Formula  Space group  System  Functional  Remark  Result
adsorbed SiHI$_{2}$ on Me-amd-precovered (3.2 nm⁻²) Co/Si-terminated CoSi(100)  -  1.56 nm² cell, Me-amd: N,N'-dimethylacetamidinate  RPBE//rev-vdW-DF2  the same calculation in rev-vdW-DF2 missed its lab check on clean surfaces; the layer has a lower arrangement that the search missed  formation energy (gas-phase references: HI, SiH$_{4}$, H$_{2}$) -0.25 eV
LiIr$_{3}$  Imm2  -  LAK  not checked against measurements  ballistic conductance per unit area across the (111) plane 1.08 ×10¹⁵ S/m²; ⟨G/A⟩ in the ballistic limit, averaged over all plane normals 0.955 ×10¹⁵ S/m²
substitutional H impurity at a lattice site 3.0 Å beneath the (100) surface of Mo  -  H displaced to one side of the vacant site, energy includes forming the vacancy  rev-vdW-DF2  this method missed its lab check on pure metals  E$_{subst}$(H_Mo) relative to ½ H$_{2}$(g) and Mo(s) 2.24 eV; E$_{seg}$ (vs. equivalent site 4.6 Å deep, negative when this site is preferred) -0.67 eV
4H-SiC  P63mc  Al on C's site, on the quasi-cubic site of C, net spin 0 μB at charge +5 and 1 μB at charge +4  DFT (r2SCAN)  it has rearranged away from the named sites; an unsure charge correction; one charge would lose its carrier to a band  configuration coordinate displacement ΔQ for the +5/+4 transition 1.05 amu^½ Å; peak atomic displacement for the +5/+4 charge-state pair 0.11 angstrom
WSi$_{2}$  I4/mmm  free-standing wire, 2.04 nm across and running along [100],, 78 atoms/cell, cell formula W$_{26}$Si$_{52}$  DFT (r2SCAN)  magnetic here, unlike the bulk, perhaps spuriously; functionals differ widely on its moments; its moments gain little, and may vanish with more k-points  largest atomic moment, m$_{max}$ 0.44 Bohr magnetons; minimum local magnetic moment (negative if antiparallel to the largest) -0.02 Bohr magnetons; signed sum of atomic magnetic moments in the 78-atom cell 1.64 Bohr magnetons
bare Al(111)  -  ordered monolayer of the carboxylic acid C8H8O2 (R-COOH → RCOO* + ½ H2, R = benzyl), 4.84 molecules per nm², 2 per cell  BEEF-vdW on rev-vdW-DF2 geometries  not checked against measurements  work function of the bare surface 4.27 eV
thermal ALD Co from Co(C5H5)2 and HCOOH on Co(0001) substrates  -  doses: 10 Pa for 2 s then 100 Pa for 10 s, with 5 s purges  a mean-field microkinetic model on r2SCAN+rVV10//rev-vdW-DF2 (worse than guessing on published processes)  this model missed its lab check; the model has no sink for the precursor's carbon, so any that stays limits growth; saturation is unsure, as dense layers rebuild the surface; self-limited growth, with solid C favoured  net per-cycle Co growth at 200 °C 1.4 atoms/nm²; net per-cycle Co growth at 300 °C 0.20 atoms/nm²; net per-cycle Co growth at 400 °C 1.6 atoms/nm²
gas-phase ligand exchange between MoOF$_{4}$ and SiH$_{2}$I$_{2}$ to form MoOF$_{3}$I and SiH$_{2}$FI  -  -  CCSD(T)//ωB97X-D3(BJ)  not checked against measurements  298 K reaction enthalpy -39.0 kJ mol⁻¹
Si at the Σ13 (510)[001] symmetric tilt grain boundary in fcc Cu  -  one solute atom per 0.98 nm²  RPBE  only its sign in r2SCAN was checked against measurements  Rice-Wang change in work of separation per solute atom, solute at its most stable site on either fracture surface (negative if embrittling) 0.04 eV
InP  -  K$_{\mathrm{In}}$, q = -2, K relaxed off-site, no electron–phonon scattering, defect density 1e20 cm⁻³  HSE06 (partly with r2SCAN force constants) + T-matrix and Boltzmann transport  the same calculation in r2SCAN missed its lab check on dopants that give free carriers; the defect's scattering is probably a little low  κ$_{lat}$ at 300 K with the defect modeled as a pure force-constant perturbation 17.7 W m⁻¹ K⁻¹
SiO$_{2}$ layer on Si(001)  -  Si dangling bond (backed by three Si, a centre of the Pb family) near the interface, 0.9 Å into the Si from interface 1, total charge 0, reaction: Si• + H2 → Si-H + H  HISS  one path at one site in one model; the released atom ends up bonded, not free; the same calculation in HSE06 missed its lab check  ΔE‡ (forward) 0.66 eV
bulk GaSb (F-43m) in which Cd substitutes for 6.25% of the Ga (N_Cd = 1.1×10²¹ cm⁻³)  -  periodic impurity array (q = 0), undoped r2SCAN+rVV10 latt. params., w/o SOC  HSE06 on r2SCAN geometries  not checked against measurements  VBM position above E$_{F}$ 0.364 eV; depth of the Fermi level below the CBM 1.162 eV
normal Hf-O bond near the interface of a-HfO$_{2}$ on a-SiO$_{2}$  -  0.9 Å into the amorphous HfO2 from interface 2, total charge 0, reaction: Hf-O + H2 → Hf-H + H-O  r2SCAN+rVV10  one path at one site in one model; the bonds that change differ from those named; not checked against measurements  ΔE‡ (forward) 1.40 eV; back-reaction barrier, E$_{b}$,rev 0.58 eV; E$_{FS}$ − E$_{IS}$ 0.82 eV
dissociation of CO from adsorbed Rh(acac)(CO)$_{2}$, leaving Rh(acac)(CO)* and CO*, on Rh(111) with 15.9 Zn per nm² precovered  -  1.57 nm² cell, acac: acetylacetonate  rev-vdW-DF2  -  Rh-C bond length in the transition state (breaking bond) 2.73 angstrom; ν$_{imag}$ of the transition state (magnitude, slab frozen) 62 cm-1; q$_{ads}$(TS), net Bader charge -0.70 e; zero-point energy correction to the forward activation energy -0.06 eV
O interstitial near the amorphous HfO$_{2}$/amorphous In$_{2}$O$_{3}$ interface  -  2.3 Å deep in the a-In$_{2}$O$_{3}$ layer measured from interface 2, with bonds to 1 In and 1 O when charged +2, and to 3 In when charged -2  HISS  one site in one model; the defect moves or rebonds away from this site; not converged with the cell's size; its depth differs with its charge; the same calculation in HSE06 missed its lab check  effective correlation energy U_eff at charge state 0 0.96 eV; effective correlation energy U_eff at charge state -1 -0.74 eV
diamond(100)-(2×1):F, one F on each dimer atom  -  etch step (*C)2(*CF)CF + F(g) → (*C)2CF2 + *CF• (F• breaking the C-C dimer bond), A = 1.01 nm² per surface cell  HSE06-D3(BJ)//r2SCAN+rVV10 with a CCSD(T) cluster correction  not checked against measurements  adsorption energy E$_{ads}$ prior to reaction, with negative values for exothermic adsorption 0.02 eV; reaction energy relative to the separated reactants 1.63 eV
amorphous InGaZnO4 of low density (4.75 g/cm³)  -  Zn atom (neighbours O at 1.87, 1.95, 2.17 and 2.27 Å; nearest metal Ga at 3.14 Å; 3.82 Å from the defect) at an O vacancy (charge +2; the missing O was bonded to 3 In and 1 Ga; nearest metals In at 2.0 Å, In at 2.2 Å, Ga at 2.4 Å, In at 2.8 Å and Zn at 3.6 Å)  LAK ΔSCF on r2SCAN geometries  not checked against measurements; a learned potential made the glass; includes a lasting rearrangement of the glass; without the cell's charged background, about 0.2 eV higher per unit of positive charge  ΔBE(Zn 2p) relative to the Zn mean in the defect-free film 0.17 eV
BN  F-43m  Ti migration by the vacancy mechanism, path: the lowest for long-range travel, on B's site, paired with a vacancy of B, charge -2  DFT (r2SCAN)  not checked against measurements  activation energy for migration 4.93 eV; pressure derivative of the migration barrier, dE_m/dP 1.1 Å³; strain derivative of the migration barrier for biaxial strain in the (001) plane (tensile positive), minimum over orientations -161 meV/%; maximum ∂E$_{m}$/∂ε$_{biax}$ over orientations, (001) plane, tensile strain positive 174 meV/%; smallest signed change in migration barrier per unit tensile strain over all orientations, uniaxial stress along [110] -198 meV/%; (∂E$_{m}$/∂ε)_max over orientations, uniaxial stress along [110], tension positive 187 meV/%
α-Ga$_{2}$O$_{3}$  -  Cr$_{\mathrm{Ga}}$, 1×10^20 uncharged defects per cm³, each with 3 unpaired electrons  r2SCAN + T-matrix and Boltzmann transport  this method missed its lab check; leaves out scattering by the defect's spin or reorientation  mean rate of pure mass-difference scattering of phonons by defects at 1.5 THz 0.016 ns⁻¹; mean rate of pure mass-difference scattering of phonons by defects at 2 THz 0.053 ns⁻¹; mean rate of pure mass-difference scattering of phonons by defects at 3 THz 0.35 ns⁻¹; mean rate of pure mass-difference scattering of phonons by defects at 4 THz 2.2 ns⁻¹; mean rate of pure mass-difference scattering of phonons by defects at 6 THz 6.9 ns⁻¹; mean rate of pure mass-difference scattering of phonons by defects at 8 THz 10 ns⁻¹
AlN(0001), with OH on three in four of the top Al atoms and H2O on the rest  -  band of the Al-O stretch of OH2 bonded to Al (mixed with the motion of the slab's own bonds; 3 modes per cell), 1.0 nm² cell  r2SCAN+rVV10  the slab has an unscreened polarization field; noisy force constants  Cartesian force constant of the bonded pair projected onto the bond axis 9.5 eV/Å²; contrib. of named motion to band 62 %
180° wall with an (010) wall plane in the polar o-phase (Pca2_1) of Hf$_{0.982}$Si$_{0.018}$O$_{2}$  -  tetragonal order parameter reversed, polar layers in phase, local symmetry Pbca, one randomly generated arrangement with 168 sites  HSE06 on r2SCAN+rVV10 geometries  not checked against measurements  σ$_{DW}$ -11 mJ/m²
bixbyite In2O3  Ia-3  Ga on In's site next to Mg on In's site, charge 0, spin 1/2, on the In site with 6 O at a mean 2.18 Å and the In site with 6 O at a mean 2.19 Å, about C1 symmetry, nucleus: In with 6 O at 2.11 to 2.33 Å, 2.33 Å from the atom with the most spin  hybrid DFT (HSE06)  a lower, rearranged state exists; the isotropic part lacks core polarization  principal ¹¹⁵In hyperfine coupling constant of smallest magnitude -48.9 MHz; intermediate-magnitude principal value of the ¹¹⁵In hyperfine tensor -50.1 MHz; A(¹¹⁵In) principal value (largest in magnitude) -57.0 MHz
ZnSe  -  Au$_{\mathrm{Zn}}$, net spin moment: 1 μB for charge 0, 0 μB for charge -1  DFT (r2SCAN)  -  configuration coordinate displacement ΔQ for the 0/-1 transition 2.94 amu^½ Å; peak atomic displacement for the 0/-1 charge-state pair 0.10 angstrom
gas-phase reaction Sc(SiH3)3 → Sc(SiH3)2 + SiH3  -  -  a collision-limit estimate on r2SCAN-D4//PBE0-D3(BJ)  not checked against measurements  upper-bound log10 k(p→∞) at 200 °C, with k in s⁻¹ -4.6; upper-bound log10 k(p→∞) at 300 °C, with k in s⁻¹ -0.7; upper-bound log10 k(p→∞) at 400 °C, with k in s⁻¹ 2.1
clean Pd(111)  -  C atom (bonded to 3 F and C; one of 2 alike) of intact adsorbed hexafluoroacetylacetone (enol), θ = 0.95 nm⁻²  r2SCAN ΔSCF on r2SCAN+rVV10 geometries  its lab check passed, but had no case like this  C 1s core-level binding energy (CLBE, Fermi-level reference, aligned to one measured peak) 291.16 eV
V vacancy at the Si-terminated VSi$_{2}$(10$\bar{1}$2) surface (C40 phase)  -  unreconstructed surface, lowest-energy termination  RPBE  not checked against measurements; its lowest form is Si vacancy plus Si on V's site; uses lower magnetic states in which it wasn't relaxed; this ideal face wouldn't be stable in equilibrium  effective energy of formation at 300 °C with respect to the bulk stoichiometric crystal 0.98 eV
hydroxylated monoclinic HfO2(-111), with 2.3 terminal OH and 2.3 bridging OH per nm²  -  Si atom (in H3OSi; bonded to 2 H and O, and to 2 O of the surface) of the adsorbed product of the step O-SiH2(NHtBu)* + H2O → O-SiH2(OH)* + tBuNH2 (earlier: SiH2(NHtBu)2 binds at O-H and loses NHtBu as tBuNH2), coverage 0.76 per nm²  HSE06 ΔSCF on r2SCAN+rVV10 geometries  not checked against measurements; the product may have lower forms  core-level Si 2p3/2 binding-energy shift (relative to Si bonded to 2 H and 2 N in gaseous SiH2(NHtBu)2) 0.48 eV
Si(CH$_{3}$)(OH)$_{2}$-OSiH$_{3}$ cluster (model of a low-k organosilicate) at the second transition state of its aqueous Si-O bond cleavage by H$_{3}$PO$_{4}$  -  2 further explicit waters, etchant at 1 mol/L, associative path; at this point: Si-O breaks and 3 H transfers  ωB97M-V/SMD//B3LYP-D4  -  Wiberg bond order between the central Si and the leaving O 0.40; partial charge on the central Si from IAO population analysis 1.78 e; IAO atomic charge on the departing O atom -0.89 e
zb-Zn$_{0.67}$Mg$_{0.33}$O with 4.17% Se on the anion sublattice  -  σ = 0, single SQS configuration, Zn$_{32}$Mg$_{16}$O$_{46}$Se$_{2}$  DFT (r2SCAN)  not checked against measurements  lattice parameter a 4.596 angstrom
gaseous NbCl3  -  name: niobium trichloride  binary-encounter-Bethe (BEB) theory on G0W0 levels//ωB97X-D3(BJ)  not checked against measurements  peak electron-impact total ionization cross section (TICS) 15.2 Å²; energy of the electron-impact ionisation cross-section maximum 68 eV
Ta  Im-3m  free-standing 2.96 nm thick (111) film, 31 atomic layers, 300 K, current along [1-21]  DFT (r2SCAN)  not checked against measurements; magnetic here, unlike the bulk, perhaps spuriously; functionals differ widely on its moments  Sharvin conductance per width G$_{Sh}$/W at a Fermi-level offset of -0.2 eV 33.9 G₀/nm; Sharvin conductance per width G$_{Sh}$/W at a Fermi-level offset of -0.1 eV 30.3 G₀/nm; Sharvin conductance per width G$_{Sh}$/W at a Fermi-level offset of +0.1 eV 27.8 G₀/nm; Sharvin conductance per width G$_{Sh}$/W at a Fermi-level offset of +0.2 eV 25.1 G₀/nm
indium zinc oxide (amorphous, 2 In per 1 Zn)  -  O atom (bonded to 2 In and 2 Zn; 3.83 Å from the defect) at an O vacancy (charge +2; the missing O was bonded to 1 In and 3 Zn; nearest metals Zn at 1.8 Å, Zn at 2.0 Å, In at 2.7 Å, Zn at 2.7 Å and In at 3.3 Å)  HSE06 on r2SCAN geometries  such values missed their lab check; a learned potential made the glass  ¹⁷O NMR quadrupolar coupling parameter C_Q -2.98 MHz